Simulation summary

DFT (r2SCAN) predicts that K4HClBr2 in P2/m has a calculated widest gap in the density of states around E_F of 4.327 eV and a calculated energy separation between the highest filled and lowest empty states of 4.327 eV.